Calculated properties

CsK$_2$(O$_2$)$_3$ (P6/mmm, no. 191); HSE06; calculated band-gap energy: 2.0 eV
K$_6$ZnF$_{12}$ (R$\bar{3}$, no. 148); HSE06; calculated band-gap energy: 1.1 eV